First-principles data

| compound | space group | method | result |
|---|---|---|---|
| Sc2PtCuGa4 | Amm2, no. 38 | DFT (r2SCAN) | ħω_p 3.37 eV; root-mean-square Fermi velocity 4.82 ×10⁵ m/s; ρλ 23.8 ×10⁻¹⁶ Ω m²; smallest principal plasma frequency 2.35 eV; maximum plasma energy ħω_p 3.94 eV; best-axis ρλ 17.7 ×10⁻¹⁶ Ω m² |
| La2Ni15Rh2 | R-3m, no. 166 | DFT (r2SCAN) | ħω_p 2.77 eV; root-mean-square Fermi velocity 2.02 ×10⁵ m/s; ρλ 16.5 ×10⁻¹⁶ Ω m²; smallest principal plasma frequency 2.63 eV; maximum plasma energy ħω_p 3.03 eV; best-axis ρλ 14.0 ×10⁻¹⁶ Ω m² |
| Cu5FeS4 | Pm, no. 6 | DFT (r2SCAN) | ħω_p 0.37 eV; root-mean-square Fermi velocity 1.23 ×10⁵ m/s; ρλ 531 ×10⁻¹⁶ Ω m²; smallest principal plasma frequency 0.21 eV; maximum plasma energy ħω_p 0.54 eV; best-axis ρλ 327 ×10⁻¹⁶ Ω m² |
| AgBiIn4Se8 | R3m, no. 160 | r2SCAN+rVV10 | ħω_p 0.28 eV; root-mean-square Fermi velocity 2.04 ×10⁵ m/s; smallest principal plasma frequency 0.28 eV; maximum plasma energy ħω_p 0.29 eV |
| epsilon-TiH2 | - | DFT (r2SCAN) | ħω_p 3.31 eV; root-mean-square Fermi velocity 3.32 ×10⁵ m/s; ρλ 15.5 ×10⁻¹⁶ Ω m²; smallest principal plasma frequency 3.24 eV; maximum plasma energy ħω_p 3.42 eV; best-axis ρλ 14.4 ×10⁻¹⁶ Ω m² |
| MnNi5Rh4 | C2/m, no. 12 | DFT (r2SCAN) | ħω_p 4.15 eV; root-mean-square Fermi velocity 2.72 ×10⁵ m/s; ρλ 9.66 ×10⁻¹⁶ Ω m²; smallest principal plasma frequency 3.67 eV; maximum plasma energy ħω_p 4.60 eV; best-axis ρλ 8.68 ×10⁻¹⁶ Ω m² |
| Zr2Pt2Ge | P4/mbm | DFT (r2SCAN) | ħω_p 4.45 eV; root-mean-square Fermi velocity 6.00 ×10⁵ m/s; ρλ 15.4 ×10⁻¹⁶ Ω m²; smallest principal plasma frequency 3.29 eV; maximum plasma energy ħω_p 6.15 eV; best-axis ρλ 8.29 ×10⁻¹⁶ Ω m² |
| La4AgAu3 | Pmm2, no. 25 | DFT (r2SCAN) | ħω_p 3.62 eV; root-mean-square Fermi velocity 4.74 ×10⁵ m/s; ρλ 18.8 ×10⁻¹⁶ Ω m²; smallest principal plasma frequency 3.35 eV; maximum plasma energy ħω_p 3.86 eV; best-axis ρλ 16.5 ×10⁻¹⁶ Ω m² |
| ZrCoCu | Cmcm, no. 63 | DFT (r2SCAN) | ħω_p 4.00 eV; root-mean-square Fermi velocity 3.42 ×10⁵ m/s; ρλ 11.7 ×10⁻¹⁶ Ω m²; smallest principal plasma frequency 3.59 eV; maximum plasma energy ħω_p 4.27 eV; best-axis ρλ 9.56 ×10⁻¹⁶ Ω m² |
| HfZrRhZn | P4mm | DFT (r2SCAN) | ħω_p 4.06 eV; root-mean-square Fermi velocity 4.46 ×10⁵ m/s; ρλ 14.0 ×10⁻¹⁶ Ω m²; smallest principal plasma frequency 3.58 eV; maximum plasma energy ħω_p 4.28 eV; best-axis ρλ 13.2 ×10⁻¹⁶ Ω m² |
| Ti8AlSb2 | C2/m, no. 12 | DFT (r2SCAN) | ħω_p 1.32 eV; root-mean-square Fermi velocity 1.55 ×10⁵ m/s; ρλ 47.2 ×10⁻¹⁶ Ω m²; smallest principal plasma frequency 1.26 eV; maximum plasma energy ħω_p 1.39 eV; best-axis ρλ 42.7 ×10⁻¹⁶ Ω m² |
| Mn12Rh4N | P2/m, no. 10 | DFT (r2SCAN) | ħω_p 2.75 eV; root-mean-square Fermi velocity 2.96 ×10⁵ m/s; ρλ 21.1 ×10⁻¹⁶ Ω m²; smallest principal plasma frequency 2.56 eV; maximum plasma energy ħω_p 3.03 eV; best-axis ρλ 18.1 ×10⁻¹⁶ Ω m² |